First-principles data

Compound & System & Functional & Remark & Result \\
\hline
rupture of the Si–O linkage of Si(CH$_{2}$Cl)(CH$_{3}$)$_{2}$–OSiH$_{3}$ by aqueous HF accompanied by H$_{3}$O⁺, as a cluster model of a silylated oxide or low-k film & 3 further explicit waters, etchant at 1 mol/L, its parts already together, direct path with no adduct & PBE0-D3(BJ)/SMD//B3LYP-D4 & this method missed its lab check; the change with temperature is unreliable & base-10 logarithm of the per-bond Eyring rate in s⁻¹ at 80 °C and a pre-associated etchant concentration of 1 mol L⁻¹ -1.5 \\
H$_{3}$PO$_{4}$-induced Ti–O bond scission in TiF$_{3}$-OSi(OH)$_{3}$ (a cluster representing titanium silicate) in water & 3 further explicit waters, etchant at 1 mol/L, a path on which the metal first binds the new group & r2SCAN-D4/SMD//B3LYP-D4 & this method missed its lab check; the change with temperature is unreliable; the metal has fewer neighbors than in many solids, so may react far more easily than its film; the metal may hold too few waters; ωB97M-V's barriers on metals are below measured ones; forms with a further bridge, which can be much lower, were left out & log10 of the Eyring rate constant per bond (s⁻¹) at 80 °C and 1 M etchant 5.2; log10 of the Eyring rate constant per bond (s⁻¹) at 160 °C and 1 M etchant 6.5 \\
aqueous oxidation of the Si-Si bond of SiH(OSiH3)2-SiH3 (a cluster model of silicon's native oxide) by ClO⁻ & 3 further explicit waters, etchant at 1 mol/L, multistep oxidation & PBE0-D3(BJ)/SMD//B3LYP-D4 & this method missed its lab check; the change with temperature is unreliable; only the oxidant's O transfer was searched, and its Cl transfer may be much faster & log10 of the Eyring rate constant per bond (s⁻¹) at 80 °C and 1 M etchant 5.2 \\
Si–N bond-breaking reaction between HF and Si(NH$_{2}$)$_{2}$(OH)-NHSiH$_{3}$ (silicon nitride in the cluster approximation) under aqueous conditions & no further explicit waters, etchant at 1 mol/L, associative path & LC-ωPBE-D3(BJ)/SMD//B3LYP-D4 & this method missed its lab check; the change with temperature is unreliable; probably overstates the barrier, as another protonated group would leave first; ωB97M-V's Si-N barriers are far below those from measured etch rates & log10 of the Eyring rate constant per bond (s⁻¹) at 80 °C and 1 M etchant -4.0 \\
HF attack with Si–N bond breaking at the SiF$_{2}$-NH site of a SiF$_{2}$NH(SiH$_{2}$NH) ring cluster representing silicon nitride in aqueous medium & 3 further explicit waters, etchant at 1 mol/L, associative path & r2SCAN-D4/SMD//B3LYP-D4 & this method missed its lab check; the change with temperature is unreliable; ωB97M-V's Si-N barriers are far below those from measured etch rates & log10 of the Eyring rate constant per bond (s⁻¹) at 80 °C and 1 M etchant 7.5 \\
Hf-N bond breaking by aqueous HF etchant on surface-oxidized Hf nitride (surface cluster model HfF$_{3}$-NHHf(OH)$_{3}$) & 3 further explicit waters, etchant at 1 mol/L, a path on which the metal first binds the new group & ωB97M-V/C-PCM//B3LYP-D4 & this method missed its lab check; the change with temperature is unreliable; the metal has fewer neighbors than in many solids, so may react far more easily than its film; the metal may hold too few waters; ωB97M-V's barriers on metals are below measured ones; forms with a further bridge, which can be much lower, were left out & log10 of the Eyring rate constant per bond (s⁻¹) at 80 °C and 1 M etchant 0.8 \\
wet-etch step in which aqueous OH⁻ and N(CH$_{3}$)$_{4}$⁺ together break the Ge-Si bond of the SiGe model Ge(SiH$_{3}$)$_{3}$-SiH$_{3}$ & 3 further explicit waters, etchant at 1 mol/L, its parts already together, direct path with no adduct & ωB97M-V/C-PCM//B3LYP-D4 & this method missed its lab check; the change with temperature is unreliable; ωB97M-V's barriers for Ge and SiGe are far above those from measured etch rates & base-10 logarithm of the per-bond Eyring rate in s⁻¹ at 80 °C and a pre-associated etchant concentration of 1 mol L⁻¹ -7.2 \\
the aqueous cleavage of the Ge-O bond of Ge(OH)3-OGe(OH)3 (a cluster model of GeO2) by acid hydrolysis with H3O⁺ & 1 further explicit water, etchant at 1 mol/L, associative path & r2SCAN-D4/SMD//B3LYP-D4 & this method missed its lab check; the change with temperature is unreliable; with so few waters the barrier may be far off & log10 of the Eyring rate constant per bond (s⁻¹) at 80 °C and 1 M etchant 4.1; log10 of the Eyring rate constant per bond (s⁻¹) at 160 °C and 1 M etchant 4.1 \\
aqueous H$_{2}$O$_{2}$–HF oxidation of the Ge–H bond of GeH$_{2}$(SiH$_{3}$)–H as a molecular model of SiGe & 3 further explicit waters, etchant at 1 mol/L, its parts already together, one-step oxidation & LC-ωPBE-D3(BJ)/SMD//B3LYP-D4 & this method missed its lab check; the change with temperature is unreliable; B3LYP-D4 and ωB97M-V disagree, so the saddle may be misplaced; ωB97M-V's barriers for Ge and SiGe are far above those from measured etch rates & base-10 logarithm of the per-bond Eyring rate in s⁻¹ at 80 °C and a pre-associated etchant concentration of 1 mol L⁻¹ -13.8 \\
the aqueous cleavage of the Ti-N bond of TiF3-NHTi(OH)3 (a cluster model of the oxidised surface of a nitride of Ti) by HF & 3 further explicit waters, etchant at 1 mol/L, a path on which the metal first binds the new group & LC-ωPBE-D3(BJ)/SMD//B3LYP-D4 & this method missed its lab check; the change with temperature is unreliable; the metal has fewer neighbors than in many solids, so may react far more easily than its film; the metal may hold too few waters; ωB97M-V's barriers on metals are below measured ones; forms with a further bridge, which can be much lower, were left out & log10 of the Eyring rate constant per bond (s⁻¹) at 80 °C and 1 M etchant 7.3 \\
the aqueous cleavage of the Si-N bond of Si(NHSiH3)F2-NHSiH3 (a cluster model of silicon nitride) by two HF & 3 further explicit waters, etchant at 1 mol/L, its parts already together, associative path & LC-ωPBE-D3(BJ)/SMD//B3LYP-D4 & this method missed its lab check; the change with temperature is unreliable; ωB97M-V's Si-N barriers are far below those from measured etch rates & base-10 logarithm of the per-bond Eyring rate in s⁻¹ at 80 °C and a pre-associated etchant concentration of 1 mol L⁻¹ 4.6 \\
H$_{3}$PO$_{4}$ attack on a Zr(OH)$_{3}$-OZr(OH)$_{3}$ cluster representing ZrO$_{2}$ with Zr–O bond rupture in aqueous medium & 2 further explicit waters, etchant at 1 mol/L, a path on which the metal first binds the new group & r2SCAN-D4/SMD//B3LYP-D4 & this method missed its lab check; the change with temperature is unreliable; another path, with a much lower barrier, may be taken instead; the metal has fewer neighbors than in many solids, so may react far more easily than its film; the metal may hold too few waters; ωB97M-V's barriers on metals are below measured ones; forms with a further bridge, which can be much lower, were left out & log10 of the Eyring rate constant per bond (s⁻¹) at 80 °C and 1 M etchant 6.3; log10 of the Eyring rate constant per bond (s⁻¹) at 160 °C and 1 M etchant 7.5 \\
Si–N bond-breaking reaction between H$_{3}$PO$_{4}$ and SiF$_{3}$-N(SiH$_{3}$)$_{2}$ (silicon nitride in the cluster approximation) under aqueous conditions & 6 further explicit waters, etchant at 1 mol/L, associative path & ωB97M-V/C-PCM//B3LYP-D4 & this method missed its lab check; the change with temperature is unreliable; ωB97M-V's Si-N barriers are far below those from measured etch rates & log10 of the Eyring rate constant per bond (s⁻¹) at 80 °C and 1 M etchant 3.7; log10 of the Eyring rate constant per bond (s⁻¹) at 160 °C and 1 M etchant 3.4 \\
aqueous cleavage of the Si-B bond of SiH2(OH)-BH3⁻ (a cluster model of boron-doped silicon) by HF2⁻ with NH4⁺ & 3 further explicit waters, etchant at 1 mol/L, its parts already together, direct path with no adduct & ωB97M-V/C-PCM//B3LYP-D4 & this method missed its lab check; the change with temperature is unreliable & base-10 logarithm of the per-bond Eyring rate in s⁻¹ at 80 °C and a pre-associated etchant concentration of 1 mol L⁻¹ -2.5 \\
aqueous-phase oxidation of the silicon–germanium bond in Si(GeH$_{3}$)$_{2}$(OH)-GeH$_{3}$ (a model cluster for SiGe) using H$_{2}$O$_{2}$ as the oxidant along with NH$_{3}$ & 3 further explicit waters, etchant at 1 mol/L, its parts already together, multistep oxidation & ωB97M-V/C-PCM//B3LYP-D4 & this method missed its lab check; the change with temperature is unreliable; ωB97M-V's barriers for Ge and SiGe are far above those from measured etch rates & base-10 logarithm of the per-bond Eyring rate in s⁻¹ at 80 °C and a pre-associated etchant concentration of 1 mol L⁻¹ 0.3 \\
aqueous cleavage of the Si-H bond in SiH$_{2}$(SiH$_{3}$)-H (Si cluster model) by HF with H$_{3}$O⁺ & 3 further explicit waters, etchant at 1 mol/L, its parts already together, direct path with no adduct & DLPNO-CCSD(T)/CBS//B3LYP-D4 plus ωB97M-V/SMD solvation & this method missed its lab check; the change with temperature is unreliable & base-10 logarithm of the per-bond Eyring rate in s⁻¹ at 80 °C and a pre-associated etchant concentration of 1 mol L⁻¹ -4.6 \\
Al-N bond breaking by acid hydrolysis (H$_{3}$O⁺, aqueous) in the Al(OH)$_{2}$(H$_{2}$O)-NH$_{2}$ cluster model of AlN & 3 further explicit waters, etchant at 1 mol/L, hydrolysis & r2SCAN-D4/SMD//B3LYP-D4 & this method missed its lab check; the change with temperature is unreliable; the metal has fewer neighbors than in many solids, so may react far more easily than its film; the metal may hold too few waters; ωB97M-V's barriers on metals are below measured ones & log10 of the Eyring rate constant per bond (s⁻¹) at 80 °C and 1 M etchant 7.2; log10 of the Eyring rate constant per bond (s⁻¹) at 160 °C and 1 M etchant 6.5 \\
attack by H$_{2}$O$_{2}$, with retention of its O–O bond, that ruptures the Zr–O bond of a Zr(OH)$_{3}$-OZr(OH)$_{3}$ cluster representing ZrO$_{2}$ in aqueous medium & 3 further explicit waters, etchant at 1 mol/L, a path on which the metal first binds the new group & ωB97M-V/SMD//B3LYP-D4 & this method missed its lab check; the change with temperature is unreliable; the metal has fewer neighbors than in many solids, so may react far more easily than its film; the metal may hold too few waters; ωB97M-V's barriers on metals are below measured ones; forms with a further bridge, which can be much lower, were left out & log10 of the Eyring rate constant per bond (s⁻¹) at 80 °C and 1 M etchant 4.9 \\
Ge–H bond of GeH(SiH$_{3}$)$_{2}$–H, a SiGe cluster model, cleaved by water with H$_{3}$PO$_{4}$ assisting, in water & 3 further explicit waters, etchant at 1 mol/L, direct path with no adduct & ωB97M-V/C-PCM//B3LYP-D4 & this method missed its lab check; the change with temperature is unreliable; ωB97M-V's barriers for Ge and SiGe are far above those from measured etch rates & log10 of the Eyring rate constant per bond (s⁻¹) at 80 °C and 1 M etchant -11.2; log10 of the Eyring rate constant per bond (s⁻¹) at 160 °C and 1 M etchant -8.4 \\
Zn(OH)(H$_{2}$O)$_{2}$–SH + H2O (aqueous Zn–S cleavage, ZnS cluster model) & 3 further explicit waters, in pure water, hydrolysis & r2SCAN-D4/SMD//B3LYP-D4 & this method missed its lab check; the change with temperature is unreliable; the metal has fewer neighbors than in many solids, so may react far more easily than its film; the metal may hold too few waters; ωB97M-V's barriers on metals are below measured ones & log10 of the reaction rate per bond in 1/s from the Eyring equation for pure water at 80 °C 3.4; log10 of the reaction rate per bond in 1/s from the Eyring equation for pure water at 160 °C 4.4 \\
aqueous oxidation of the Si-P bond of SiH2(OH)-PH2 (a cluster model of phosphorus-doped silicon) by H2O2 with F⁻ & 3 further explicit waters, etchant at 1 mol/L, its parts already together, multistep oxidation & LC-ωPBE-D3(BJ)/SMD//B3LYP-D4 & this method missed its lab check; the change with temperature is unreliable & base-10 logarithm of the per-bond Eyring rate in s⁻¹ at 80 °C and a pre-associated etchant concentration of 1 mol L⁻¹ -3.3 \\
the aqueous oxidation of the Si-Si bond of SiH(OH)-Si on an edge of a ten-atom cage cut from silicon and capped with H, as on a (100) face (a cluster model of silicon) by H2O2 with HCl & 3 further explicit waters, etchant at 1 mol/L, its parts already together, multistep oxidation & ωB97M-V/C-PCM//B3LYP-D4 & this method missed its lab check; the change with temperature is unreliable & base-10 logarithm of the per-bond Eyring rate in s⁻¹ at 80 °C and a pre-associated etchant concentration of 1 mol L⁻¹ -4.8 \\
Si–N bond cleavage in the silicon nitride cluster model Si(NHSiH$_{3}$)$_{2}$(NH$_{2}$)-NHSiH$_{3}$ by two HF molecules in aqueous solution & 3 further explicit waters, etchant at 1 mol/L, its parts already together, associative path & r2SCAN-D4/SMD//B3LYP-D4 & this method missed its lab check; the change with temperature is unreliable; ωB97M-V's Si-N barriers are far below those from measured etch rates & base-10 logarithm of the per-bond Eyring rate in s⁻¹ at 80 °C and a pre-associated etchant concentration of 1 mol L⁻¹ 7.5 \\
aqueous cleavage of the Si-O bond of Si(CH3)2(OH)-OH (a cluster model of a low-k organosilicate) by OH⁻ & 3 further explicit waters, etchant at 1 mol/L, associative path & PBE0-D3(BJ)/SMD//B3LYP-D4 & this method missed its lab check; the change with temperature is unreliable & log10 of the Eyring rate constant per bond (s⁻¹) at 80 °C and 1 M etchant 1.2 \\
acid hydrolysis of the Si–N bond in the silicon nitride cluster model Si(NH$_{2}$)$_{2}$(OH)-NHSiH$_{3}$ by H$_{3}$O⁺ in aqueous solution & 1 further explicit water, etchant at 1 mol/L, associative path & r2SCAN-D4/SMD//B3LYP-D4 & this method missed its lab check; the change with temperature is unreliable; probably overstates the barrier, as another protonated group would leave first; with so few waters the barrier may be far off; ωB97M-V's Si-N barriers are far below those from measured etch rates & log10 of the Eyring rate constant per bond (s⁻¹) at 80 °C and 1 M etchant 0.1; log10 of the Eyring rate constant per bond (s⁻¹) at 160 °C and 1 M etchant 2.1 \\
Si–O bond-breaking reaction between H2O and the organosilicate low-k model compound Si(CH$_{3}$)$_{2}$F-OSiH$_{3}$ in the aqueous phase & 3 further explicit waters, in pure water, associative path & r2SCAN-D4/SMD//B3LYP-D4 & this method missed its lab check; the change with temperature is unreliable & log10 of the reaction rate per bond in 1/s from the Eyring equation for pure water at 80 °C -1.4; log10 of the reaction rate per bond in 1/s from the Eyring equation for pure water at 160 °C -0.3 \\
WO$_{2}$(OH)-OWO$_{2}$OH + 2 HF reaction (aqueous, W-O cleavage, WO$_{3}$ cluster model) & 3 further explicit waters, etchant at 1 mol/L, its parts already together, a path on which the metal first binds the new group & r2SCAN-D4/SMD//B3LYP-D4 & this method missed its lab check; the metal has fewer neighbors than in many solids, so may react far more easily than its film; the metal may hold too few waters; ωB97M-V's barriers on metals are below measured ones; forms with a further bridge, which can be much lower, were left out & base-10 logarithm of the per-bond Eyring rate in s⁻¹ at 25 °C and a pre-associated etchant concentration of 1 mol L⁻¹ 4.0 \\
H$_{3}$PO$_{4}$ attack on a SiF$_{3}$-N(CH$_{3}$)$_{2}$ cluster representing SiCN with Si–N bond rupture in aqueous medium & 3 further explicit waters, etchant at 1 mol/L, associative path & LC-ωPBE-D3(BJ)/SMD//B3LYP-D4 & this method missed its lab check; the change with temperature is unreliable; another path, with a much lower barrier, may be taken instead; rough, as its top isn't a saddle; ωB97M-V's Si-N barriers are far below those from measured etch rates & log10 of the Eyring rate constant per bond (s⁻¹) at 80 °C and 1 M etchant 2.5; log10 of the Eyring rate constant per bond (s⁻¹) at 160 °C and 1 M etchant 4.7 \\
the aqueous cleavage of the Si-N bond of Si(OSiH3)2(NH2)-NHSiH3 (a cluster model of silicon oxynitride) by H3PO4 with H3O⁺ & 3 further explicit waters, etchant at 1 mol/L, its parts already together, associative path & r2SCAN-D4/SMD//B3LYP-D4 & this method missed its lab check; the change with temperature is unreliable; probably overstates the barrier, as another protonated group would leave first; ωB97M-V's Si-N barriers are far below those from measured etch rates & base-10 logarithm of the per-bond Eyring rate in s⁻¹ at 80 °C and a pre-associated etchant concentration of 1 mol L⁻¹ 9.8; base-10 logarithm of the per-bond Eyring rate in s⁻¹ at 160 °C and a pre-associated etchant concentration of 1 mol L⁻¹ 9.3 \\
In–N bond breaking in In(OH)F(H$_{2}$O)-NHIn(OH)$_{2}$(H$_{2}$O) (InN model cluster) by H$_{2}$O$_{2}$(aq) with its O–O bond retained & 3 further explicit waters, etchant at 1 mol/L, a path on which the metal first binds the new group & LC-ωPBE-D3(BJ)/SMD//B3LYP-D4 & this method missed its lab check; the change with temperature is unreliable; the metal has fewer neighbors than in many solids, so may react far more easily than its film; the metal may hold too few waters; ωB97M-V's barriers on metals are below measured ones; forms with a further bridge, which can be much lower, were left out & log10 of the Eyring rate constant per bond (s⁻¹) at 80 °C and 1 M etchant 2.4 \\
the aqueous cleavage of the Si-C bond of Si(OH)3-CH2F (a cluster model of a low-k film, as made or after a plasma) by HF2⁻ & 3 further explicit waters, etchant at 1 mol/L, associative path & PBE0-D3(BJ)/SMD//B3LYP-D4 & this method missed its lab check; the change with temperature is unreliable; B3LYP-D4 and ωB97M-V disagree, so the saddle may be misplaced & log10 of the Eyring rate constant per bond (s⁻¹) at 80 °C and 1 M etchant -9.1 \\
HCl attack on an In(OH)$_{2}$(H$_{2}$O)-NH$_{2}$ cluster representing InN with In–N bond rupture in aqueous medium & 3 further explicit waters, etchant at 1 mol/L, its parts already together, a path on which the metal first binds the new group & ωB97M-V/C-PCM//B3LYP-D4 & this method missed its lab check; the change with temperature is unreliable; the metal has fewer neighbors than in many solids, so may react far more easily than its film; the metal may hold too few waters; ωB97M-V's barriers on metals are below measured ones & base-10 logarithm of the per-bond Eyring rate in s⁻¹ at 80 °C and a pre-associated etchant concentration of 1 mol L⁻¹ 5.0 \\